Calculated properties

## alpha-Al2O3 (space group R-3c), Hf on Al's site next to a vacancy of O, charge -2, spin 1/2, about C1 symmetry, nucleus: Al with 5 O at 1.85 to 2.13 Å, 2.59 Å from the atom with the most spin
DD-PBE0 on HSE06 geometries results
remark: the isotropic part lacks core polarization
isotropic ²⁷Al HFCC: 59.7 MHz
²⁷Al dipolar hyperfine coupling b (A∥ = a_iso + 2b): 6.78 MHz

## wurtzite aluminum nitride (space group P63mc), defect pair of a calcium-for-aluminum substitution and a carbon-for-nitrogen substitution (Ca_{Al}–C_{N}), charge -1, spin 1/2, about C3v symmetry, nucleus: Al with 4 N at 1.87 to 1.89 Å, 4.16 Å from the atom with the most spin, mean of 6 alike
PBEsol on HSE06 geometries results
remark: the isotropic part lacks core polarization
isotropic ²⁷Al HFCC: 1.48 MHz
²⁷Al dipolar hyperfine coupling b (A∥ = a_iso + 2b): 0.58 MHz